| formula | space group | case | theory | remark | result |
|---|---|---|---|---|---|
| rhombohedral LaAlO3 | R-3c | vacancy of O, net spin 0 μB at charge +2 and 1 μB at charge +1 | HSE06 | such energies were too low in their lab check | vertical transition energy for radiative electron capture, initial charge state +2 0.69 eV; vertical defect-to-conduction-band transition energy, initial charge +1 3.13 eV; vertical emission energy for radiative capture of a hole by the defect in charge state +1 2.33 eV; vertical valence-band-to-defect transition energy, initial charge +2 4.77 eV |
| InGaZnO<sub>4</sub> (IGZO) | P2/m | silicon-zinc pair (Si<sub>Ga</sub>–Zn<sub>Ga</sub>), cation-ordered structure, total magnetic moment 1 μB for q = +1 and 0 μB for q = 0 | r²SCAN | one charge would lose its carrier to a band; such energies were too low in their lab check | vertical transition energy for radiative electron capture, initial charge state +1 1.47 eV; vertical valence-band-to-defect transition energy, initial charge +1 0.32 eV |
| bixbyite In2O3 | Ia-3 | C on O's site, net spin 1 μB at charge +3 and 0 μB at charge +2 | DD-r²SCAN | it has rearranged away from the named sites; a lower state was found; one charge is never the lowest (negative U); the host also self-traps holes; such values missed their lab check | vertical emission energy for radiative capture of a hole by the defect in charge state +2 1.02 eV |
| ordered Hf<sub>0.5</sub>Zr<sub>0.5</sub>O<sub>2</sub> | Pc | oxygen–zirconium divacancy (V<sub>O</sub>–V<sub>Zr</sub>), at an O site coordinated by 1 Hf and 2 Zr (mean distance 2.11 Å), magnetic moment 1 μB in charge state -1 and 0 μB in charge state -2 | r²SCAN | one charge is never the lowest (negative U); such energies were too low in their lab check | vertical transition energy for radiative electron capture, initial charge state -1 2.42 eV |
| β-gallium oxide | C2/m | nitrogen-vacancy pair (N<sub>O</sub>–V<sub>O</sub>), O sites: CN = 4 to Ga, d<sub>avg</sub> = 2.01 Å, and CN = 3 to Ga, d<sub>avg</sub> = 1.87 Å, M = 1 μB (q = +2), 0 μB (q = +1), metastable at q = +1 | HSE06 | the host also self-traps holes; such energies were too low in their lab check | vertical emission energy for radiative capture of a hole by the defect in charge state +1 1.18 eV; vertical valence-band-to-defect transition energy, initial charge +2 3.40 eV |
| monoclinic ZrO2 | P21/c | Se on O's site, on the O site with 3 Zr neighbours at a mean 2.09 Å, net spin 0 μB at charge +8 and 1 μB at charge +7 | HSE06 | it has rearranged away from the named sites; one charge is never the lowest (negative U); an unsure charge correction; such energies were too low in their lab check | vertical transition energy for radiative electron capture, initial charge state +8 2.07 eV |
| GaN (gallium nitride) | - | magnesium-vacancy pair (Mg<sub>Ga</sub>–V<sub>Ga</sub>), net spin moment: 1 μB for charge +1, 0 μB for charge 0 | HSE06 | such energies were too low in their lab check | vertical transition energy for radiative electron capture, initial charge state +1 1.46 eV; vertical defect-to-conduction-band transition energy, initial charge 0 2.68 eV; vertical emission energy for radiative capture of a hole by the defect in charge state 0 0.53 eV; vertical valence-band-to-defect transition energy, initial charge +1 1.75 eV |
| sinoite (disilicon dinitride oxide) | - | nitrogen-on-oxygen antisite defect (N<sub>O</sub>), net spin moment: 1 μB for charge 0, 0 μB for charge -1 | HISS | such values missed their lab check | vertical transition energy for radiative electron capture, initial charge state 0 3.58 eV; vertical defect-to-conduction-band transition energy, initial charge -1 5.91 eV; vertical emission energy for radiative capture of a hole by the defect in charge state -1 1.52 eV; vertical valence-band-to-defect transition energy, initial charge 0 3.85 eV |
| sapphire (alumina) | - | platinum interstitial (Pt<sub>i</sub>), overall spin moment 1 μB when the defect charge is -1, 0 μB when it is -2, metastable arrangement when it is -1 | HISS | one charge is never the lowest (negative U); such values missed their lab check | vertical transition energy for radiative electron capture, initial charge state -1 1.71 eV; vertical defect-to-conduction-band transition energy, initial charge -2 6.26 eV; vertical emission energy for radiative capture of a hole by the defect in charge state -2 3.18 eV; vertical valence-band-to-defect transition energy, initial charge -1 7.74 eV |
| Si (silicon) | - | antimony-silicon pair (Sb<sub>Si</sub>–Si<sub>i</sub>), net spin moment: 1 μB for charge 0, 0 μB for charge -1 | DD-r²SCAN | it has rearranged away from the named sites; such values missed their lab check | vertical transition energy for radiative electron capture, initial charge state 0 0.30 eV; vertical defect-to-conduction-band transition energy, initial charge -1 0.38 eV; vertical emission energy for radiative capture of a hole by the defect in charge state -1 0.77 eV; vertical valence-band-to-defect transition energy, initial charge 0 0.85 eV |
| 3C-silicon carbide | F-43m | oxygen substitutional on carbon (O<sub>C</sub>), net spin moment: 0 μB for charge +2, 1 μB for charge +1 | DD-r²SCAN | such values missed their lab check | vertical transition energy for radiative electron capture, initial charge state +2 0.35 eV; vertical defect-to-conduction-band transition energy, initial charge +1 0.59 eV; vertical emission energy for radiative capture of a hole by the defect in charge state +1 2.01 eV; vertical valence-band-to-defect transition energy, initial charge +2 2.25 eV |
| rutile TiO2 | P42/mnm | Mo on Ti's site, net spin 2 μB at charge 0 and 3 μB at charge -1, in a metastable form at charge 0 | HISS | depends on the cell's size; such values missed their lab check | vertical transition energy for radiative electron capture, initial charge state 0 0.07 eV; vertical defect-to-conduction-band transition energy, initial charge -1 1.82 eV |
| α-quartz silica | - | carbon-vacancy pair (C<sub>Si</sub>–V<sub>O</sub>), overall spin moment 1 μB when the defect charge is +1, 0 μB when it is 0, metastable arrangement when it is 0 | HISS | one charge is never the lowest (negative U); such values missed their lab check | vertical transition energy for radiative electron capture, initial charge state +1 1.75 eV; vertical defect-to-conduction-band transition energy, initial charge 0 8.71 eV; vertical emission energy for radiative capture of a hole by the defect in charge state 0 0.26 eV; vertical valence-band-to-defect transition energy, initial charge +1 7.22 eV |
| m-hafnium oxide | - | nitrogen-vacancy pair (N<sub>O</sub>–V<sub>O</sub>), O sites: CN = 3 to Hf, d<sub>avg</sub> = 2.08 Å, and CN = 3 to Hf, d<sub>avg</sub> = 2.08 Å, M = 1 μB (q = +2), 0 μB (q = +1), metastable at q = +1 | DD-r²SCAN | one charge is never the lowest (negative U); such values missed their lab check | vertical transition energy for radiative electron capture, initial charge state +2 2.92 eV; vertical defect-to-conduction-band transition energy, initial charge +1 5.42 eV |
| GaAs (gallium arsenide) | - | tellurium-vacancy pair (Te<sub>As</sub>–V<sub>As</sub>), net spin moment: 0 μB for charge +2, 1 μB for charge +1 | HSE06 | one charge is never the lowest (negative U); such energies were too low in their lab check | vertical transition energy for radiative electron capture, initial charge state +2 0.23 eV; vertical defect-to-conduction-band transition energy, initial charge +1 1.15 eV; vertical emission energy for radiative capture of a hole by the defect in charge state +1 0.20 eV; vertical valence-band-to-defect transition energy, initial charge +2 1.12 eV |
| β-Si3N4 | P63/m | C on N's site next to a vacancy of N, on the N site with 3 Si neighbours at a mean 1.74 Å and the N site with 3 Si neighbours at a mean 1.74 Å, net spin 1 μB at charge -1 and 0 μB at charge -2, in a metastable form at charge -1 | HISS | the pair isn't bound at some charges; such values missed their lab check | vertical transition energy for radiative electron capture, initial charge state -1 1.39 eV; vertical defect-to-conduction-band transition energy, initial charge -2 3.51 eV; vertical emission energy for radiative capture of a hole by the defect in charge state -2 3.12 eV; vertical valence-band-to-defect transition energy, initial charge -1 5.23 eV |
| MgO (magnesium oxide) | - | sodium substitutional on magnesium (Na<sub>Mg</sub>), net spin moment: 1 μB for charge 0, 0 μB for charge -1 | HSE06 | such energies were too low in their lab check | vertical transition energy for radiative electron capture, initial charge state 0 5.19 eV; vertical valence-band-to-defect transition energy, initial charge 0 1.35 eV |
| ZnO (zinc oxide) | - | gallium-vacancy pair (Ga<sub>Zn</sub>–V<sub>O</sub>), net spin moment: 1 μB for charge +2, 0 μB for charge +1 | HISS | one charge is never the lowest (negative U); the pair isn't bound at some charges; such values missed their lab check | vertical transition energy for radiative electron capture, initial charge state +2 0.75 eV; vertical defect-to-conduction-band transition energy, initial charge +1 3.28 eV; vertical emission energy for radiative capture of a hole by the defect in charge state +1 0.18 eV; vertical valence-band-to-defect transition energy, initial charge +2 2.71 eV |
| GaP (gallium phosphide) | - | phosphorus monovacancy (V<sub>P</sub>), net spin moment: 1 μB for charge +2, 0 μB for charge +1 | HSE06 | one charge is never the lowest (negative U); such energies were too low in their lab check | vertical transition energy for radiative electron capture, initial charge state +2 1.58 eV; vertical valence-band-to-defect transition energy, initial charge +2 0.68 eV |
| C-type yttrium oxide | - | calcium substitutional on yttrium (Ca<sub>Y</sub>), Y sublattice position coordinated by 6 O atoms, mean separation 2.28 Å, total spin magnetization 2 μB (charge state +1), 1 μB (charge state 0) | HISS | the same atoms are lower as another defect; such values missed their lab check | vertical transition energy for radiative electron capture, initial charge state +1 4.06 eV |
| zircon-type ZrSiO<sub>4</sub> | - | nitrogen substitutional on oxygen (N<sub>O</sub>), net spin moment: 0 μB for charge +1, 1 μB for charge 0 | r²SCAN | one charge is never the lowest (negative U); the same atoms are lower as another defect; the spin is unsure; a lower electronic state was found; such energies were too low in their lab check | vertical transition energy for radiative electron capture, initial charge state +1 0.44 eV; vertical valence-band-to-defect transition energy, initial charge +1 4.79 eV |
| CaF2 | Fm-3m | vacancy of Ca, net spin 0 μB at charge 0 and 1 μB at charge -1 | HISS | a lower electronic state was found; such values missed their lab check | vertical transition energy for radiative electron capture, initial charge state 0 2.23 eV; vertical valence-band-to-defect transition energy, initial charge 0 8.37 eV |
| ceria (CeO<sub>2</sub>) | - | scandium substitutional on cerium (Sc<sub>Ce</sub>), net spin moment: 1 μB for charge 0, 0 μB for charge -1 | DD-r²SCAN | such values missed their lab check | vertical transition energy for radiative electron capture, initial charge state 0 1.30 eV; vertical valence-band-to-defect transition energy, initial charge 0 2.30 eV |
| zinc-blende AlAs | F-43m | Al on As's site, net spin 2 μB at charge +2 and 3 μB at charge +1 | HISS | one charge is never the lowest (negative U); such values missed their lab check | vertical transition energy for radiative electron capture, initial charge state +2 1.18 eV; vertical valence-band-to-defect transition energy, initial charge +2 1.20 eV |
| AlN (aluminum nitride) | - | tantalum substitutional on aluminum (Ta<sub>Al</sub>), net spin moment: 0 μB for charge +2, 1 μB for charge +1 | HSE06 | such energies were too low in their lab check | vertical transition energy for radiative electron capture, initial charge state +2 1.44 eV; vertical defect-to-conduction-band transition energy, initial charge +1 3.10 eV; vertical emission energy for radiative capture of a hole by the defect in charge state +1 2.49 eV; vertical valence-band-to-defect transition energy, initial charge +2 4.15 eV |
| diamond (carbon) | - | silicon-hydrogen pair (Si<sub>C</sub>–H<sub>i</sub>), overall spin moment 1 μB when the defect charge is 0, 0 μB when it is -1, metastable arrangement when it is -1 | r²SCAN | the pair isn't bound at some charges; such energies were too low in their lab check | vertical transition energy for radiative electron capture, initial charge state 0 0.97 eV; vertical defect-to-conduction-band transition energy, initial charge -1 1.24 eV; vertical emission energy for radiative capture of a hole by the defect in charge state -1 3.12 eV; vertical valence-band-to-defect transition energy, initial charge 0 3.39 eV |
| A-type lanthanum oxide | - | carbon substitutional on lanthanum (C<sub>La</sub>), overall spin moment 3 μB when the defect charge is +4, 2 μB when it is +3, metastable arrangement when it is +3 | r²SCAN | it has rearranged away from the named sites; the same atoms are lower as another defect; the spin is unsure; one charge would lose its carrier to a band; such energies were too low in their lab check | vertical transition energy for radiative electron capture, initial charge state +4 3.86 eV |
| rutile germanium dioxide | - | iron substitutional on germanium (Fe<sub>Ge</sub>), net spin moment: 3 μB for charge +1, 2 μB for charge 0 | r²SCAN | one charge would lose its carrier to a band; such energies were too low in their lab check | vertical transition energy for radiative electron capture, initial charge state +1 2.00 eV; vertical valence-band-to-defect transition energy, initial charge +1 0.50 eV |